DFT results

[DFT (PBEsol)] ordered Sc0.4In0.2Al0.4N (C2/m), ε_biax = -0.5% in the (010) plane: m_h* (harmonic average over directions) = 0.583 m₀, total energy per atom referenced to zero strain = 0.899 meV atom⁻¹, mean in-plane stress σ_∥ (positive = tensile) = -2.499 GPa
[rev-vdW-DF2] ReWSe3Te (P3m1): volume per atom = 22 A^3/atom
[PET-OMAD-S (machine-learned potential)] ordered In0.5Ga0.5P0.5As0.5 (P3m1), under uniaxial strain of +0.75% in the [0001] direction: total energy per atom referenced to zero strain = 0.564 meV atom⁻¹, uniaxial stress σ (positive in tension) = 0.967 GPa
[DFT (PBE)] hafnium titanium molybdenum nitride (Hf2Ti3MoN6) (Cm) (remark: doubtful: it includes the strain energy of another functional's geometry): formation energy from the elements = -1.7 eV per atom
[PBE+SOC] SiGe2 (P3m1): calculated band gap = 0.4 eV
[PET-OMAD-S (machine-learned potential)] Ruddlesden-Popper Sr2SnO4 (I4/mmm), -2% biaxial strain in the (100) plane: volume per atom = 14 A^3/atom
[r2SCAN meta-GGA] zinc tin nitride (ZnSnN2) (R-3m), lattice fixed to that of ZnGeN2: m_e* = 0.30 m₀
[DFT-LDA] Ni2Al5 intermetallic (I4/mmm), under uniaxial strain of -1.2% in the [110] direction (remark: doubtful): total energy per atom referenced to zero strain = 0.698 meV atom⁻¹
[r2SCAN meta-GGA] tungsten rhenium oxide (WReO6) (P4/mmm), ε_biax = -1.2% in the (001) plane: calculated band gap = 0.0 eV
[DFT (PBE)] ordered Sn0.5Si0.5O2 (Fmmm) (remark: doubtful): m_h* (harmonic average over directions) = 1.592 m₀
[rev-vdW-DF2] tungsten rhenium sulfide (WReS4) (P-6m2), under an applied pressure of 4.5 GPa: magnetic moment per atom = 0.0 Bohr magnetons per atom
[DFT (PBE)] GeSiC2 (P63mc), on the lattice of TiSiC2: low-frequency dielectric constant = 11
[DFT (PBEsol)] anatase TiO2 (I4_1/amd), initial structure: anatase: a-axis length = 3.773 Å, cell length c = 9.564 Å, density ρ = 3.896 g/cm³, mean NN distance = 1.930 Å, d_min(Ti–any atom) = 1.930 Å; vs experiment: a = 3.782, c = 9.502 Å (anatase), density 3.87 g/cm³ (anatase)
[DFT (PBE)] scandium tantalum oxide (Sc3TaO7) (C222_1): m_e* = 1.52 m₀
[SevenNet-0 (machine-learned potential)] ordered TiGe0.5Si1.5 (C2): volume per atom = 15 A^3/atom
[DFT (PBE)] HfTiO4 (Pmn21) (remark: doubtful): m_e* = 1.61 m₀